YCu2Al in R-3m
functional: DFT (r2SCAN)
resistivity times mean free path, ρλ (in the basal plane): 11.45 10⁻¹⁶ Ω m²
resistivity times mean free path, ρλ (along c): 23.44 10⁻¹⁶ Ω m²

Sn<sub>4</sub>AgAu in #123
functional: DFT (PBEsol)
volume: 24.9 Å³/atom